Simulation summary

We ran r2SCAN+rVV10 on the CaSnF6(01-12)/MoSe2(0001) interface and found that its work of separation is 0.257 J/m², its shortest distance across is 3.02 Å and its interface dipole is 0.0721 eV.

When the triclinic HfZrO4(101) [baddeleyite (-101)]/RuIn3(101) interface, coincidence cell 4 is calculated with r2SCAN+rVV10, the work of separation is 1.37 J/m², the shortest distance across is 2.24 Å and the interface dipole is -0.585 eV.

When Fddd RuGa2(001) on Pnma BaH2(001) is calculated with r2SCAN+rVV10, the work of separation is 1.41 J/m², the shortest distance across is 1.66 Å and the interface dipole is 2.58 eV.

When Fm-3m Ni(100) on P-421c Pd4Se(100) is calculated with r2SCAN+rVV10, the work of separation is 4.04 J/m², the shortest distance across is 2.47 Å and the contact potential is 0.198 eV.

We ran r2SCAN+rVV10 on the WB2(0001)/TlInSe2(100) interface (remark: this method failed a lab check: work of separation) and found that its work of separation is 2.22 J/m².

When the IrO2(101)/monoclinic Al2O3(100) interface is calculated with r2SCAN+rVV10 (remark: this method failed a lab check: work of separation), the work of separation is 1.34 J/m².

We ran r2SCAN+rVV10 on the Mg(0001)/YRh2(111) interface and found that its work of separation is 2.26 J/m², its shortest distance across is 2.68 Å and its contact potential is 0.442 eV.

When the ZnSnAs2(110)/CaH2(100) interface is calculated with r2SCAN+rVV10, the work of separation is 0.939 J/m², the shortest distance across is 1.57 Å and the interface dipole is 1.07 eV.

When the ZnSnF6(01-12)/Ge2ON2(100) interface, coincidence cell 2 is calculated with r2SCAN+rVV10, the work of separation is 2.36 J/m², the shortest distance across is 1.76 Å and the interface dipole is -0.713 eV.

When the SiC(110) [F-43m]/ScNiBi(110) interface is calculated with r2SCAN+rVV10, the work of separation is 2.58 J/m², the shortest distance across is 2.02 Å and the interface dipole is 1.08 eV.

When Cmce KO(010) on P42/mnm SnO2(110), fit 2 is calculated with r2SCAN+rVV10, the work of separation is 0.714 J/m², the shortest distance across is 2.74 Å and the interface dipole is -3.07 eV.

We ran r2SCAN+rVV10 on the RbErO2(10-14)/cubic GeTe(110) interface and found that its work of separation is 0.610 J/m², its shortest distance across is 1.82 Å and its interface dipole is -2.61 eV.

When the Ca3BiN(100)/monoclinic BiVO4(010) interface is calculated with r2SCAN+rVV10, the work of separation is 1.54 J/m², the shortest distance across is 2.12 Å and the interface dipole is -2.39 eV.

When the IrSi(101)/Ni3Si(111) interface is calculated with r2SCAN+rVV10, the work of separation is 3.85 J/m², the shortest distance across is 2.14 Å and the contact potential is -0.0862 eV.

When P-62m Pd2Si(0001) on P213 RhSi(111) is calculated with r2SCAN+rVV10, the work of separation is 4.19 J/m², the shortest distance across is 2.41 Å and the contact potential is -0.332 eV.

When the Na(110)/LaCu2(10-11) interface, coincidence cell 4 is calculated with r2SCAN+rVV10, the work of separation is 0.913 J/m², the shortest distance across is 2.79 Å and the contact potential is -0.335 eV.